monocation [Ni(NO₃)(H₂O)₅]⁺ in water solution, octahedral, triplet, ligand bound by 1 O; ligand, in any protonation state: nitrate
functional: B3LYP-D4/C-PCM with 12 explicit outer waters
average Ni–O bond distance to the ligand: 2.148 angstrom
mean Ni–O(water) bond distance: 2.088 angstrom
number of hydrogen bonds accepted from the solute by outer-shell water molecules: 9
number of H-bonds accepted from outer-shell waters: 5